When C24H26N4S2 (P-1) is calculated with DFT-HSE06, the theoretical band gap E_g is 2.61 eV.